Computed values

crystal & space group & case & method & result \\
\hline
BaO & P$\bar{6}$m2 & - & DFT-r2SCAN & magnetic moment 0.0 μB per atom \\
NbVF$_{6}$ & Fm$\bar{3}$m & - & r²SCAN+U & mass density 3.26 g/cm³; signed distance to the hull of all other phases (positive above) 5 meV/atom \\
LiSr$_{2}$TcO$_{6}$ & I4/m & - & DFT-PBE & mass density 5.03 g/cm³; signed distance to the hull of all other phases (positive above) -78 meV/atom; cohesive energy (E$_{coh}$) 5.24 eV per atom \\
CaAlF$_{5}$ & Pnma & gap: HSE06, wavelength: 589, thickness: 500 & r²SCAN with independent particles and HSE06's gap, where absorption reaches 1 per μm & absorption onset (α = 1 μm⁻¹) 10.02 eV \\